- α-cristobalite SiO$_2$(101) with a single-silanol density of 4.9 nm⁻², reaction O-H* + AsCl3 → O-AsCl2* + HCl (first ligand exchange), 1.63 nm² supercell: r2SCAN+rVV10 zero-point correction to the activation barrier (from the adsorbed state) 0.01 eV, zero-point correction to the transition-state energy (relative to the separated reactants) 0.02 eV, zero-point correction to the adsorption energy before reaction 0.01 eV, zero-point correction to the reaction energy (from the separated reactants to the separated products) -0.11 eV
- Cl-passivated Ge(001)-(2×1), reaction SiH2(g) + Cl* → SiH2Cl* (insertion in a surface bond) at a surface Ge atom, 2.56 nm² surface cell: r2SCAN+rVV10 (remark: other bonds change too) zero-point correction to the activation barrier (from the start of the path) -0.02 eV
- otherwise hydrogen-covered AlN(0001) surface, reaction B(C2H5)3(g) + NH2* → NH(B(C2H5)2)* + C2H6(g) (exchange with a surface group; the two bonds swap partners) at a surface Al atom, H on three top atoms in four, a neighbouring Al bears H, 1.00 nm² cell: r2SCAN+rVV10 (remark: the surface rearranged as it relaxed) zero-point correction to the activation barrier (from the adsorbed state) -0.14 eV, zero-point correction to the transition-state energy (relative to the separated reactants) -0.12 eV, zero-point correction to the reaction energy (from the separated reactants to the separated products) -0.06 eV